[DFT (PBEsol)] ilmenite-type lithium niobate (R-3, #148): modulus of rigidity (Hill average) = 39.93 GPa, modulus of elasticity (Hill average) = 104.2 GPa, elastic modulus C11 = 219.8 GPa, elastic modulus C12 = 108.1 GPa, elastic modulus C13 = 20.90 GPa, elastic modulus C33 = 125.4 GPa [expt.: LiNbO3 (R3c): shear modulus = 68 GPa, Young's modulus = 170 GPa]
[SevenNet-0 (machine-learned potential)] Pt4FeY (P-6m2, #187): modulus of rigidity (Hill average) = 45.12 GPa, modulus of elasticity (Hill average) = 123.9 GPa, elastic modulus C11 = 217.2 GPa, elastic modulus C12 = 128.7 GPa, elastic modulus C13 = 119.9 GPa, elastic modulus C33 = 302.9 GPa